crystal; case; method; remark; final-state energy relative to the isolated neutral site and gas-phase H2O [eV]
missing O atom near the interface of amorphous La2O3 with amorphous SiO2; 1.2 Å into the amorphous SiO2 from interface 1, total charge 0, reaction: Si-Si + H2O → Si-OH + H-Si; r2SCAN; "one path at one site in one model; not checked against measurements"; -1.78
regular Al-O bond in the near-interface region of Al2O3 on the (001) surface of Si; 1.8 Å into the amorphous Al2O3 from interface 1, the upper (001) face of Si against Al2O3, total charge 0, reaction: Al-O + H2O → Al-OH + H-O; HISS; "one path at one site in one model; an end point may not be fully relaxed; not checked against measurements"; -0.44